First-principles data

Task: estimate the HSE06 on r2SCAN geometries result for an O atom (bonded to 1 In and 2 Zn; 2.83 Å from the defect) at interstitial H (charge -1; as a hydroxyl; nearest metals Ga at 2.4 Å, Zn at 2.6 Å, In at 2.8 Å, Zn at 3.3 Å and Zn at 3.4 Å) in low-density amorphous structure of InGaZnO₄ at 4.75 grams per cubic centimetre (remark: such values missed their lab check; a learned potential made the glass; metals trap two of the electrons, and in HSE06 such forms are almost never as stable as charge +1; includes a lasting rearrangement of the glass).
Answer: ¹⁷O C_Q 4.48 MHz